Computed values

orthorhombic VGaO4 (Cmcm, #63), carriers: holes / a model fitted to full electron-phonon transport (PBEsol, on bands fitted to HSE06's) / highest direction-averaged hole power factor (PF), modeled by a fit to full matrix elements 4.1 μW/(cm K²)
Zn2I5Cl (C2), (11-1) surface / r²SCAN / surface energy γ 0.12 J/m²
MgCN2 (R-3m) / HSE06 / calculated E_gap 5.15 eV
rhombohedral BiTlS2 (R-3m, #166) / r²SCAN / elastic shear modulus 24 GPa / Young's modulus (Y) 61 GPa